{"formula": "*CCHCCHCH(C)O → *CCHCCCH(C)O + *H over Ru(101̄5)", "xc": "optB88-vdW//rev-vdW-DF2", "remark": "the same calculation in rev-vdW-DF2 missed its lab check", "activation barrier from the adsorbed reactant [eV]": 1.01}
{"formula": "*C₂H₄ → *CH₂CH + *H over Mo(111)", "xc": "rev-vdW-DF2", "remark": "this method missed its lab check", "activation barrier from the adsorbed reactant [eV]": 0.69, "energy of the transition state relative to the gas-phase reactant [eV]": -0.87}